Computed values

| crystal | symmetry | method | magnetization M [μ_B/atom] |
|---|---|---|---|
| cesium hexachloroiridate(IV) | Fm3̄m | HSE06 hybrid DFT | 0.11 |